LDA run on hexagonal MoVS₄ (space group P6̄m2, no. 187) finished: DOS within ~0.4 eV of EF = 0.402 states/eV per atom, maximum atom-resolved spin moment = 0.001 μ_B, spin polarisation near the Fermi level = -8.89 %
MACE-MPA-0 (machine-learned potential) run on monoclinic ordered Zr₀.₇₅Ti₀.₂₅Ga₀.₂₅Al₀.₇₅ (space group Pm, no. 6) finished: VRH shear modulus G = 57.34 GPa, isotropic Young's modulus in the Voigt–Reuss–Hill (VRH) scheme = 146.2 GPa, maximum zone-centre phonon frequency ω_max of the modelled cell = 289.9 cm-1, ΔE_mix vs. Pmmm Ti₄GaAl₃ and Pmmm Zr₄GaAl₃ = 23.39 meV per atom
LDA run on rhombohedral MgScGaO₄ (space group R3m, no. 160), neutral Sc vacancy defect, 28-atom supercell finished: net spin magnetisation per cell = 3 μ_B, maximum atom-resolved spin moment = 0.600 μ_B
r²SCAN+SOC run on tetragonal Th₄As₃PTe₄ (space group I4̄2m, no. 121) finished: volume per atom = 27.4 A^3/atom
PBE run on ScInAl2N4 (space group P2/m), neutral Sc-on-Al antisite (site 1 of 2), 32-atom cell, from the pure elements finished: energy of formation = -1.32 eV
optB86b-vdW run on 3R-MoSSe (space group R3m, no. 160) finished: electron effective mass m* = 0.59 m₀
r2SCAN run on orthorhombic CdSb (space group Pbca, no. 61), (001) surface, thickness t = 4.4 Å finished: ionisation energy = 4.66 eV
r2SCAN run on tetragonal IrCuAl₄ (space group I422, no. 97), (100) surface, thickness t = 6.0 Å (remark: doubtful: it includes the strain energy of another functional's geometry) finished: surface formation energy = 1.66 J/m2
PBEsol run on ZrWC2, (11-20) film, about 9 Å thick (on the ordered crystal's own axes), with Mo for the outermost W finished: average nearest-neighbour interatomic distance = 2.136 Å, z_max − z_min of the atomic positions = 7.909 Å, substituent–host NN distance in the slab = 2.025 Å
MACE-MPA-0 (machine-learned potential) run on tetragonal Si₅C (space group I4̄m2, no. 119), B atom occupying a C lattice site, 1 out of 5 (remark: doubtful: it relaxed to a cell whose proportions differ from the given one's by over 8%) finished: ΔE_sub = -0.59 eV
r2SCAN run on SnSiS2Se2, sheet finished: directionally averaged hole effective mass (harmonic mean) = 0.442 m₀, average in-plane Young's modulus of the sheet = 82.54 N/m
PBEsol run on orthorhombic ordered Sc₀.₆Al₀.₄N (space group Immm, no. 71), (001) surface, thickness t = 15.2 Å finished: average nearest-neighbour interatomic distance = 2.070 Å, height difference between the highest and lowest nuclei in the film = 13.50 Å, shortest interatomic distance = 1.958 Å